{"formula": "Zr0.72Hf0.16Si0.12O2 glass", "xc": "r2SCAN+rVV10", "remark": "a learned potential made the glass", "gravimetric density [g cm⁻³]": 5.788, "Young's modulus [GPa]": 137.460, "cation coordination number (mean)": 6.230, "average nearest-neighbor bond length [Å]": 2.093, "formation energy per atom [eV per atom]": -3.585}
{"formula": "HfScOxNy glass (Hf:Sc = 65:35, O:N = 50:50)", "xc": "r2SCAN+rVV10", "remark": "a learned potential made the glass", "specific mass [g cm⁻³]": 8.14}
{"formula": "amorphous Si82Zr18 oxynitride with 67% N", "xc": "r2SCAN+rVV10", "remark": "a learned potential made the glass", "gravimetric density [g cm⁻³]": 3.426, "Young's modulus [GPa]": 174.103, "cation coordination number (mean)": 4.290, "average nearest-neighbor bond length [Å]": 1.815, "formation energy per atom [eV per atom]": -1.736}
{"formula": "amorphous Ge84Pb16 oxide", "xc": "r2SCAN+rVV10", "remark": "a learned potential made the glass", "specific mass [g cm⁻³]": 4.70}